Task: estimate the a collision-limit estimate on ωB97M(2)//PBE0-D3(BJ) result for the gas-phase reaction [PbI2]2 → 2 PbI2 (remark: not checked against measurements).
Answer: log10 of the upper limit to the high-pressure-limit rate constant (s⁻¹) at 200 °C 6.2, log10 of the upper limit to the high-pressure-limit rate constant (s⁻¹) at 300 °C 8.5 and log10 of the upper limit to the high-pressure-limit rate constant (s⁻¹) at 400 °C 10.2

Q: What does r²SCAN+rVV10 on rescaled rev-vdW-DF2 geometries give for W-doped Ir(100) (one substitutional dopant, site 3.8 Å below the surface) (remark: the same calculation in rev-vdW-DF2 missed its lab check on pure metals; the real surface reconstructs, unlike this one)?
A: The reaction energy ΔE for host + W(s) → W-substituted host + Ir(s) is -0.94 eV.

Task: estimate the transition-state theory on rev-vdW-DF2//r²SCAN+rVV10 result for the reaction O-H* + HfI4 → O-HfI3* + HI on hydroxylated ZrO₂(1̄11) in the monoclinic phase, with 4.5 bridging OH/nm² (1.33 nm² surface unit cell, gas-phase pressure of 10 Pa) (remark: this method missed its lab check on sticking probabilities; a lower path may exist; includes a rearrangement of the surface; other bonds change too).
Answer: Arrhenius activation energy of the reaction from the adsorbed state at 250 °C 1.04 eV and lg(k/s⁻¹) for the reaction starting from the adsorbed state, 250 °C 3.1

Task: estimate the harmonic transition-state theory on r²SCAN+rVV10//rev-vdW-DF2 result for TiF₄* → TiF₃* + F* on Si-terminated C54-TiSi₂(111) (8.8 preadsorbed Si/nm²) (lateral cell area: 1.36 nm²) (remark: the same calculation in rev-vdW-DF2 missed its lab check on clean surfaces' barriers; DFT didn't follow the whole path; the saddle is mainly another motion than the bond's breaking).
Answer: log10 of the forward rate constant in s⁻¹ at 200 °C 6.1, log10 of the forward rate constant in s⁻¹ at 300 °C 7.1, log10 of the forward rate constant in s⁻¹ at 400 °C 7.7, common logarithm of the rate constant of the back reaction in s⁻¹ per site, at 300 °C and unit coverages 5.9 and log10 of the reactive sticking coefficient at 300 °C -5.5

Q: What does r²SCAN+rVV10 give for the reaction Al(OCH3)3* + 3 H* (on O) → Al vacancy holding 3 H + Al(OCH3)3(g) at a top Al atom (originally bonded to 3 O) on pristine amorphous Al₂O₃ surface (A = 1.11 nm² per surface cell) (remark: not checked against measurements; one patch of a glass that a learned potential made)?
A: The energy to desorb the etch product is 4.32 eV.

Q: What does HSE06 give for an O-site vacancy adjacent to a Si-site vacancy in quartz (SiO₂) [P3₂21] (charge -1, spin 1/2, about C1 symmetry, nucleus: O with 1 Si at 1.60 Å, 2.43 Å from the atom with the most spin)?
A: The ¹⁷O HFC principal value Aii (lowest in magnitude) is -5.71 MHz, the ¹⁷O A-tensor eigenvalue of intermediate magnitude is -7.34 MHz, the oxygen-17 hyperfine interaction tensor eigenvalue farthest from zero is -225 MHz and the core-polarisation term of the isotropic ¹⁷O HFCC is 61.2 MHz.

Q: What does r²SCAN ΔSCF give for a Hf atom (bonded to 6 O at 2.05 to 2.19 Å; 3.0 Å from the defect's centre; 2.9 Å into the amorphous HfO2 from the electrode's outer plane) at an N vacancy (in the electrode's outer plane) in a stack of amorphous HfO2 between TiN(001) electrodes with 5.2 more O per nm² (remark: atoms' shifts narrowly missed their lab check; one small model of the interface; the stack has a lower, rebuilt form; atoms move off their sites; the oxide's binding energies are probably too high)?
A: The Hf 4f binding-energy shift from gaseous HfF₄ (Fermi-level reference for the solid, vacuum-level reference for the gas) is -8.54 eV.

Task: estimate the r2SCAN result for the Lomer dislocation in ZnSe [F4̄3m] (b = 1/2⟨110⟩, ξ ∥ ⟨110⟩, (001) glide plane, most favourable core geometry identified, periodic array of dipoles with cores spaced 19 Å) (remark: not checked against measurements; the crystal between the cell's cores is strongly sheared).
Answer: mean line energy of the Se and Zn cores, including core and elastic contributions 1.031 eV/Å, prelogarithmic factor Kb²/4π 0.374 eV/Å and excess volume per unit length, mean of the Se and Zn cores 3.9 Å³/Å

Task: estimate the CCSD(T)//ωB97X-D3(BJ) result for gaseous InI (name: indium monoiodide) (remark: not checked against measurements; probably a little low, as the bonds to iodine come out too short).
Answer: vertical EA 0.50 eV and negative-ion vertical detachment energy 0.68 eV

Task: estimate the r2SCAN result for the 14 O atoms (those within 4 Å of the defect) at an O vacancy holding one H (charge -1; as H on metal; the missing O was bonded to 1 In, 1 Ga and 1 Zn; nearest metals In at 1.5 Å, Ga at 1.7 Å, Zn at 1.9 Å, Zn at 3.4 Å and Zn at 3.4 Å) in a-InGaZnO₄ (low density, 5.24 g/cc) (remark: not checked against measurements; a learned potential made the glass; metals trap two of the electrons, and in HSE06 such forms are almost never as stable as charge +1; without the cell's charged background, about 0.2 eV higher per unit of positive charge).
Answer: average initial-state O 1s core-level binding energy shift relative to the same atoms in the defect-free structure 0.00 eV

Task: estimate the LDA result for Li-B co-doped wurtzite ZnO with 4.17% Li and 4.17% B on the cation sites (σ = 0, single SQS configuration, Zn₄₄Li₂B₂O₄₈) (remark: not checked against measurements).
Answer: basal-plane static dielectric constant at fixed strain 9.44 and low-frequency dielectric constant for E ∥ c, clamped cell 9.98

Q: What does r²SCAN+rVV10 give for HCl adsorbed on a clean amorphous HfO₂ surface (adsorbed as the whole molecule, 0.84 per square nanometre) (remark: not checked against measurements; one small patch, and a learned potential made the glass; at best metastable, as a reacted form is lower in r2SCAN+rVV10)?
A: The E_ads (negative for stable adsorption) is -0.59 eV.

Task: estimate the r2SCAN result for a substitutional P impurity at the Si site adjacent to a Hf-site vacancy in zircon-type HfSiO₄ (charge -1, C1 symmetry, local vibrational mode: the highest of 2 found about its light atoms, mainly a stretch of O-P) (remark: its lab check passed, but had no case like this; further local modes may be missing; may lie within the host's longitudinal optical band).
Answer: ¹⁶O → ¹⁸O isotope shift of the harmonic frequency for an O atom 1.50 Å from the defect P atom -22.4 cm^-1

Task: estimate the LAK on r²SCAN geometries result for an O atom (bonded to 1 In, 1 Ga and 1 Zn; 2.82 Å from the defect) at an O vacancy holding one H (charge -1; as H on metal; the missing O was bonded to 2 In, 1 Ga and 1 Zn; nearest metals In at 2.1 Å, Zn at 2.1 Å, Ga at 2.1 Å, In at 2.2 Å and Zn at 3.3 Å) in a-In–Ga–Zn–O with cation ratio In:Ga:Zn = 2:1:3 (remark: such values missed their lab check; a learned potential made the glass; metals trap two of the electrons, and in HSE06 such forms are almost never as stable as charge +1; includes a lasting rearrangement of the glass; the sign means little, as η is near 1).
Answer: oxygen-17 quadrupolar coupling C_Q -2.52 MHz

Task: estimate the rev-vdW-DF2//r²SCAN+rVV10 result for the reaction [C2H5O]* + Hf(OtBu)4 → OtBu* + [C2H5O]Hf(OtBu)3 (Hf(OtBu)4 = tetrakis(tert-butoxo)hafnium) at a full inhibitor layer of ethanol (bound by EtOH → C2H5O* + ½ H2; 5.7 per nm²) on bare Ru(0001) (1.57 nm² cell) (remark: not checked against measurements; from a constrained structure, not a true saddle).
Answer: ETS relative to the separated reactants 3.63 eV and transition-state energy relative to the adsorbed state 4.36 eV

Q: What does r2SCAN give for the polar Pca2₁ phase of HfO₂ with 6.25 cat.% Sc and compensating vacancies on 1.56% of O sites ((001)-oriented film, ε = +2% (biaxial), one Hf₃₀Sc₂O₆₃ special quasirandom structure, monodomain, x1 along the long cell axis, x3 along P referenced to fluorite) (remark: not checked against measurements)?
A: The d33,f along the film normal is -5.20 pm/V.

Q: What does HSE06 give for AuCu3-type YIn₃ (remark: not checked against measurements)?
A: The AFS (sum of spin-up and spin-down) is 27.2 Å⁻², the average Fermi velocity is 10.5 ×10⁵ m/s and the N(EF) is 0.456 states/(eV atom).

Task: estimate the rev-vdW-DF2 result for CHCCHCC(ads) on RhAl(110) with Al/Rh termination.
Answer: minimum adsorbate–surface C–Rh distance 2.03 angstrom, minimum adsorbate–surface C–Al distance 2.15 angstrom, longest C-C bond length in the adsorbate 1.43 angstrom and r(C–H) within the adsorbate 1.10 angstrom

Q: What does transition-state theory on HSE06-D3(BJ)//r²SCAN+rVV10 give for the reaction N-H* + Hf(OtBu)4 → N-Hf(OtBu)3* + tBuOH (Hf(OtBu)4 = tetrakis(tert-butoxo)hafnium) on a-Si₃N₄ surface bearing 4.3 NH₂ groups and 4.3 NH groups per nm² (2.33 nm² surface unit cell, gas-phase pressure of 10 Pa) (remark: r2SCAN+rVV10 missed its lab check on sticking probabilities; its edge-sharing tetrahedra may be unusually reactive; one patch of a glass that a learned potential made; the slab has a lower form)?
A: The Arrhenius activation energy of the reaction from the adsorbed state at 250 °C is 0.42 eV, the lg(k/s⁻¹) for the reaction starting from the adsorbed state, 250 °C is 9.2, the log10 of the rate constant of the reverse reaction in s⁻¹ at 250 °C is 9.4 and the log10 of the probability of reaction per gas-surface collision at 250 °C is -1.1.

Task: estimate the rev-vdW-DF2//r²SCAN+rVV10 result for the reaction [C6H5N]H* + Hf(NMe2)4 → [C6H5N]Hf(NMe2)3* + HNMe2 (Hf(NMe2)4 = tetrakis(dimethylamido)hafnium) at a full inhibitor layer of aniline (bound by aniline + OH* → C6H6N* + H2O; 3.9 per nm²) on amorphous Ta2O5 with 4.7 OH per nm² (1.27 nm² cell) (remark: not checked against measurements; from a constrained structure, not a true saddle; one patch of a glass that a learned potential made; the slab has a lower form).
Answer: ETS relative to the separated reactants 0.92 eV and transition-state energy relative to the adsorbed state 1.59 eV

Task: estimate the r²SCAN+rVV10//rev-vdW-DF2 result for an adlayer of PtCp on Si-terminated PtSi(011) (axes b < a < c) (1.58 nm² cell) (remark: not checked against measurements; lies above a mixture of thinner and denser layers in rev-vdW-DF2).
Answer: adsorbate formation energy averaged over the layer, 1.3 nm⁻², with chemical potentials set by Pt(s), CH₄(g) and H₂(g) 5.65 eV

Q: What does ωB97M-V/SMD//B3LYP-D4 give for HF-induced splitting of Y(OH)₂(H₂O)-OY(OH)₂(H₂O) (Y₂O₃ model cluster) at its Y–O bond with H₃O⁺ as co-reactant under aqueous conditions (microsolvated by 3 additional H2O, c(preassociated etchant) = 1 mol/L, entering ligand first adds to the metal center) (remark: this method missed its lab check; rough, as its top isn't a saddle; the metal has fewer neighbors than in many solids, so may react far more easily than its film; the metal may hold too few waters; ωB97M-V's barriers on metals are below measured ones; forms with a further bridge, which can be much lower, were left out)?
A: The gas-phase ΔEel part of the activation Gibbs energy at 25 °C is 77.9 kJ/mol, the continuum solvation component of the Gibbs free energy barrier at 25 °C is -44.6 kJ/mol, the contribution of the zero-point energy change to the free energy of activation at 25 °C is 1.1 kJ/mol, the ΔH_therm contribution to ΔG‡(25 °C) is -3.4 kJ/mol and the entropic component of the activation free energy (−TΔS, 25 °C) is 8.0 kJ/mol.

Task: estimate the HSE06 ΔSCF result for a Ga atom (bonded to 3 O at 1.86 to 1.89 Å and 1 N at 1.88 Å; bonded to the added N; 0.4 Å into the amorphous Al2O3 from the interface) at an O vacancy with added NH (charge 0; at the interface) in a stack of amorphous Al2O3 on amorphous InGaZn4O7 (remark: atoms' shifts narrowly missed their lab check; one small model of the interface; includes a wider rearrangement of the stack; atoms move off their sites; includes this model's interface dipole).
Answer: Ga 2p binding energy shift relative to the average inside the defect-free amorphous InGaZn₄O₇ 0.15 eV

Task: estimate the HSE06 result for a Si dangling bond (backed by three Si, a centre of the Pb family) near the interface of (001) silicon with a Si₄O₅N₂ overlayer (0.9 Å into the Si from interface 1, total charge 0, reaction: Si• + H2 → Si-H + H) (remark: one path at one site in one model; the released atom ends up bonded, not free; the reactants have a lower arrangement; this method missed its lab check).
Answer: Ea (forward) 0.23 eV and energy change of the reaction (products minus reactants) -0.12 eV

Q: What does r2SCAN give for the polar Pca2₁ phase of Hf₀.₅Zr₀.₅O₂ with 3.12 cat.% Be and compensating vacancies on 1.56% of O sites (zero external stress, one Zr₁₆Hf₁₅BeO₆₃ SQS supercell, one domain, index 1 for the long axis and 3 for the polar axis, pointing along P relative to fluorite) (remark: not checked against measurements)?
A: The piezoelectric tensor element e33 is -1.21 C/m2, the piezoelectric tensor element e31 is -1.61 C/m2, the piezoelectric tensor element e32 is -1.52 C/m2, the piezoelectric tensor element e15 is -0.24 C/m2 and the piezoelectric tensor element e24 is 0.67 C/m2.

Task: estimate the ωB97M-V//ωB97X-D3(BJ) result for the gas-phase dissociative electron attachment e⁻ + SiMe3I → SiMe2I⁻ + CH3 (remark: not checked against measurements).
Answer: thermochemical threshold at 0 K 2.05 eV

Q: What does r²SCAN+rVV10 give for a 3-layer stack of GaSe in AbbA BaaB AbbA stacking (site order: bottom to top, uppercase = anion) (remark: not checked against measurements)?
A: The average electrostatic potential at the atoms of layer 2 relative to those of layer 1 (layers numbered from the bottom) is 7.8 mV, the areal density of electrons transferred upward from layer 1 to layer 2 is -0.06 ×10¹² cm⁻², the average electrostatic potential at the atoms of layer 3 relative to those of layer 2 (layers numbered from the bottom) is -7.8 mV and the areal density of electrons transferred upward from layer 2 to layer 3 is 0.06 ×10¹² cm⁻².

Task: estimate the harmonic transition-state theory on rev-vdW-DF2 result for *CH₂CNH → *CH₂CN + *H on CoSi₂(111) (Si-terminated) (remark: this method missed its lab check on barriers).
Answer: log10 of the forward rate constant in s⁻¹ at 200 °C -0.6, log10 of the forward rate constant in s⁻¹ at 300 °C 1.7, log10 of the forward rate constant in s⁻¹ at 400 °C 3.4, common logarithm of the rate constant of the back reaction in s⁻¹ per site, at 300 °C and unit coverages 5.4 and log10 of the reactive sticking coefficient at 300 °C 0.0

Q: What does r²SCAN+rVV10//rev-vdW-DF2 give for CH₃C(O)CC(CH₃)O on the (110) surface of molybdenum (remark: the same calculation in rev-vdW-DF2 missed its lab check)?
A: The formation energy (gas-phase references: CH₄, H₂O, H₂) is 2.89 eV.

Task: estimate the scalar-relativistic r²SCAN result for a single gas-phase pair of neutral Cu and Bi atoms (positive sign corresponds to δ+ on Bi, lowest electronic state obtained).
Answer: net electric dipole at a pair distance of 1.4 Å 0.18 D, net electric dipole at a pair distance of 1.5 Å -0.24 D, net electric dipole at a pair distance of 1.6 Å -0.58 D, net electric dipole at a pair distance of 1.8 Å -1.03 D, net electric dipole at a pair distance of 2 Å -1.25 D and net electric dipole at a pair distance of 2.2 Å -1.33 D

Task: estimate the r²SCAN+rVV10 result for single Cr atom on freestanding pristine monolayer ZrS₂ in the 1T phase (at its landing site) (remark: this method missed its lab check).
Answer: atom–sheet distance, measured from the sheet's mid-plane 2.28 angstrom

Q: What does r²SCAN+rVV10 give for the band of the wag of GeH2 bonded to two Si (mixed with the twist of GeH2 bonded to two Si; one mode per cell) at the reacting site before the step H* + H* → H2(g) (with both atoms from the first of two neighbouring top atoms that aren't dimerised (SiH-H and GeH-H); each site atom also has an outer H) on hydrogen-terminated Si(001) 2×1 surface (A_cell = 2.4 nm²) (remark: not checked against measurements; this method's intensities are noisy on Si and Ge, and weak ones by twofold or more)?
A: The surface-normal component of the infrared intensity per cell is 0.1 km/mol.